Computed values

monoclinic Al3In4P4As3 in Cm, Ge replacing P (site 3 of 4), 1 in 12 / r2SCAN meta-GGA / cell parameter a 7.108 Å / unit cell dimension b 4.104 Å / lattice constant c 23.75 Å / doped-site bond distance d_avg, averaged over the 4 nearest neighbours 2.542 Å / relative change in mean atomic volume 0.589 %